DFT results

Q: What does B2GP-PLYP-D3(BJ)//ωB97X-D3(BJ) give for PF3⁻ formation from W(CO)4(PF3) by gas-phase DEA with loss of neutral W(CO)4 (remark: not checked against measurements)?
A: The thermodynamic threshold (T = 0 K) is 2.27 eV.

Task: estimate the r2SCAN result for sulfur on a zirconium site at an I2-type (0001) stacking fault in zirconium [No. 194].
Answer: d_min(S–X) at the site nearest the fault plane, X = any neighboring atom 2.751 Å, distance between S and its closest neighboring atom, far from the fault 2.816 Å and defect relaxation volume away from the fault, in the bulk-like region -13.9 Å^3

Task: estimate the G₀W₀@r2SCAN + r2SCAN relaxation energies result for nickel at an interstitial site in tetragonal hafnia (remark: a lower state may be missing; less sure for a partly filled d or f shell; a charge may not be stable; the host's gap may be too narrow; not converged with the cell's size; not checked against measurements).
Answer: (+4/+3) charge transition level above the VBM 1.91 eV

Task: estimate the HSE06 result for fluorine substituting for oxygen in amorphous Ga2O3 (at an O site with original Ga–O bond lengths of 1.82, 1.91 and 1.95 Å, EF at the CBM, referenced to ½F2 and ½O2) (remark: a learned potential made the glass; not checked against measurements; one site in one model; the ion has left its site, so it's more like an interstitial near a neutral vacancy).
Answer: energy of formation for charge state -1 0.56 eV

Task: estimate the one-shot HSE06 on r2SCAN+rVV10 orbitals and geometries result for a freestanding ZrO2 membrane with (111) faces and 5 cation layers, derived from the polar oIII polymorph (Pca2_1) (polarization along c, fluorine substituted for oxygen 2:1 on both surfaces, 1 O replaced per surface per 46 Å² cell) (remark: not checked against measurements; it may have no barrier to the lower form; only metastable).
Answer: change in ionization potential relative to the bare film (from the bulk VBM, averaged over both surfaces) 0.69 eV

Task: estimate the r2SCAN+rVV10 result for a 6-atom Bi cluster on Ru(0001) (lowest flat-lying form).
Answer: minimum intra-cluster Bi-Bi bond length 3.19 Å, d_min(Ru_surf) 2.62 Å, net atomic charge summed over the cluster, Bader method 1.01 e, net Hirshfeld spin moment of the cluster 0.0 μ_B and cluster–support adhesion energy, E_adh (gas-phase cluster fixed in the adsorbed geometry as reference, positive for binding) 19.09 eV

Q: What does r2SCAN on r2SCAN+rVV10 geometries give for a surface Cu atom (bonded to 9 Cu, and to O of the adsorbate; 0.1 Å above the adsorbate-free surface's top heavy atom) beside intact adsorbed SiMe3(OMe) on bare (111)-oriented copper surface (surface coverage 1.14 nm⁻²)?
A: The Q_Bader of Cu (ground state) is 0.12 e and the final-state partial charge on Cu from Bader analysis, including the charge of the core hole is 0.61 e.

Q: What does scalar-relativistic LDA give for an isolated neutral S–Rh atom pair (lowest potential curve found, separated-atom asymptote set to zero) (remark: not checked against measurements)?
A: The interatomic potential at 0.6 Å is 745.4 eV, the interatomic potential at 0.7 Å is 450.7 eV, the interatomic potential at 0.8 Å is 275.2 eV, the interatomic potential at 0.9 Å is 163.4 eV, the interatomic potential at 1 Å is 96.20 eV and the interatomic potential at 1.1 Å is 56.45 eV.

Q: What does HSE06 ΔSCF on r2SCAN geometries give for an O atom (neighbours Ga at 1.85 Å (which has 5 O), In at 2.04 Å (6 O), In at 2.24 Å (6 O)) in amorphous In-Ga mixed oxide with a molar In-to-Ga ratio of 1:5 (defect-free, melt-quenched sample 2) (remark: not checked against measurements; a learned potential made the glass)?
A: The ΔEB(O 1s) with respect to the pristine-film O average is -0.88 eV.

Q: What does rev-vdW-DF2 on r2SCAN+rVV10 geometries give for one O2 molecule on free-standing pristine graphene (at the bottom of the physisorption potential well)?
A: The total magnetic moment is 2 μ_B.

Q: What does scalar-relativistic r2SCAN give for an isolated neutral V–Tl atom pair (lowest potential curve found, separated-atom asymptote set to zero) (remark: not checked against measurements; r2SCAN's free V atom has a configuration that isn't the lowest in CCSD(T); lacks spin-orbit coupling, which matters here)?
A: The interatomic potential at 1.6 Å is 16.07 eV, the interatomic potential at 1.8 Å is 6.480 eV, the interatomic potential at 2 Å is 1.886 eV, the interatomic potential at 2.2 Å is -0.218 eV and the interatomic potential at 2.4 Å is -1.083 eV.

Q: What does r2SCAN+rVV10 give for the band of the scissor of SiH2 bonded to C and Ge (one mode per cell) at the reacting site after the step SiH3CH3(g) → SiH2CH3* + H* (at neighbouring atoms of two dimers in one row (bare Ge and bare Ge)) on adsorbate-free Si(001)-(2x1) (simulation cell of 2.4 nm²) (remark: not checked against measurements; this method's intensities are noisy on Si and Ge, and weak ones by twofold or more; the product may have lower forms)?
A: The out-of-plane IR intensity per cell is 16 km/mol.

Q: What does harmonic transition-state theory on r2SCAN+rVV10//rev-vdW-DF2 give for CoH* -> Co* + H* on CoAl(110) terminated by both Al and Co (remark: the same calculation in rev-vdW-DF2 missed its lab check on barriers; the energy of spin polarization is rev-vdW-DF2's; the program warned about an electronic state; the slab's lower magnetic state isn't used)?
A: The lg(k_rev/s⁻¹) at 300 °C, site-normalised, unit coverages is 9.9.

Q: What does PBEsol + defect scattering theory give for a carbon dopant on a silicon site in pentamolybdenum trisilicide [No. 140] (silicon site, Wyckoff 4a) (remark: not checked against measurements)?
A: The average residual resistivity per at.% over crystal directions, dilute limit is 12.6 μΩ cm per at.%.

Q: What does PBEsol on r2SCAN geometries give for the stacking fault on the (0001) plane of niobium disilicide [No. 180] (R = 1/6[2-1-10]) (remark: the same calculation in r2SCAN missed its lab check)?
A: The planar fault energy is 404 mJ/m².

Task: estimate the r2SCAN+rVV10 result for the reaction Si-O + NH3 → Si-NH2 + H-O of one molecule with one Si-O bond in silicon oxycarbide (amorphous, 9 at% C, 0 at% H, model formula Si42C10O64) (product structure from scission of a representative 1.61 Å bond in a 122° Si–O–Si bridge, target Si originally bound to 4 O, departing O to 2 Si) (remark: the glass is a bond-switching model; other bonds change too).
Answer: net Bader charge of the silicon atom under attack 3.18 e, q_Bader(leaving O) -1.47 e, Bader charge of the nitrogen from the molecule -1.70 e and Bader charge of the transferred hydrogen 0.65 e